Simulation summary

Calculations on ordered HgS$_{0.5}$Se$_{0.25}$Te$_{0.25}$ in Cm with MACE-MPA-0 (machine-learned potential) yield a ΔH$_{f}$ of -0.15 eV per atom. Calculations on a free-standing 2D crystal of ordered In$_{0.5}$Ga$_{0.5}$Se in P3m1 (2-layer slab) with r2SCAN+D3(BJ) (remark: doubtful) yield an ionization energy of 6.04 eV. With PBEsol+D3(BJ), we obtain for a (100) slab of CuBaSbF in P4/nmm (t$_{film}$ = 4.5 Å) a DOS within ~0.2 eV of E$_{F}$ of 0.329 states/eV per atom. Calculations on Co substituting for Na in ordered Na$_{0.25}$Li$_{1.75}$O in P$\bar{4}$3m (1 out of 4) with PBE yield an energy of substitution of 2.74 eV. With LDA, we obtain for a (001) slab of cubic NbC (t$_{film}$ = 11.2 Å) a vacuum work function of 4.03 eV. Experimentally, NbC (Fm-3m) has a work function of 3.8 eV. Calculations on ordered In$_{0.5}$Ga$_{0.25}$Al$_{0.25}$Sb$_{0.25}$As$_{0.75}$ in Cm with vdW-DF-C09 yield a mixing energy relative to In$_{2}$GaAlSb$_{4}$ and In$_{2}$GaAlAs$_{4}$ in the R3m structure of 0.956 meV/atom. With r²SCAN, we obtain for a (11$\bar{2}$0) slab of Ag$_{3}$Pd in P$\bar{6}$m2 (t$_{film}$ = 4.2 Å) a γ$_{surf}$ of 1.23 J/m². With PBEsol, we obtain for Sc2GaN3 in P-3m1 a calculated lowest direct band-gap energy E$_{dir}$ of 1.933 eV. With PBEsol, we obtain for a neutral Se vacancy in VSeO$_{4}$ in P2$_{1}$/c (48 atoms per supercell) a net magnetic moment of the simulation cell (spin only) of 4 Bohr magnetons and a largest single-site spin moment (m$_{max}$) of 0.574 Bohr magnetons. With SevenNet-0+D3(BJ) (machine-learned potential), we obtain for polar orthorhombic ZrO$_{2}$ a ΔH$_{f}$ of -3.42 eV per atom. In experiments on ZrO2 (phase not stated), the formation enthalpy is -1100 kJ/mol, or -3.7 eV/atom (293 K). With PBE, we obtain for ordered Hf$_{0.25}$Zr$_{0.5}$Ti$_{0.25}$O$_{2}$ in I$\bar{4}$2m a calculated largest energy gap near the Fermi level of 3.438 eV and a calculated HOMO-LUMO energy gap ΔE$_{HL}$ of 3.438 eV. Calculations on a neutral Si interstitial in moissanite-6H (SiC) (48-atom host supercell, C-rich regime) with LDA (remark: doubtful: it includes the strain energy of another functional's geometry) yield a defect formation enthalpy ΔH$_{f}$ of 8.97 eV.